DFT results

We ran r2SCAN on Co2 La3 Sn7 (Cmmm) and found that its ΔE_f is -0.55 eV/atom.

When As8 Ga7 In1 (F4̄3m) is calculated with phonons at Γ and the response to a field (r2SCAN), the static dielectric constant ε_s (AMSET input) is 14.1 and the effective polar optical phonon energy is 34 meV.

We ran r2SCAN on La2 O1 Sc2 (P4/mmm) and found that its calculated density is 5.27 g cm⁻³, its E_hull (compound itself excluded from the hull) is 3 meV/atom, its atomization energy per atom is 5.03 eV/atom and its D(E_F) is 0.65 per eV per atom.

We ran Boltzmann equation in r2SCAN on As1 Cu1 Ga2 Te2 (I4̄m2) and found that its max-to-min anisotropy ratio of the phonon thermal conductivity at room temperature from r²SCAN BTE calculations is 1.68, its lattice thermal conductivity along the least conductive direction at room temperature (BTE, r2SCAN) is 9.12 W/m-K, its r2SCAN average phonon linewidth-to-frequency ratio at room temperature is 0.7 % and its average lattice thermal conductivity at room temperature from the Boltzmann transport equation with r2SCAN is 13.26 W/m-K.

We ran r2SCAN on Er1 Fe2 Ge2 (I4/mmm) and found that its ΔE_f is -0.47 eV/atom.

When B1 Hf3 N2 (Cmcm) is calculated with r2SCAN with the coupling to phonons, the electronic specific heat coefficient γ calculated with r2SCAN is 6.00 mJ/(mol K²).

We ran r2SCAN on the (041) surface of Mn2Ni5Ge (Pbam) and found that its electron work function is 4.70 eV.

We ran r2SCAN+rVV10 on a (010) slab of Be1 Bi1 Y1 (Cmcm) and found that its γ_surf is 0.21 J m⁻².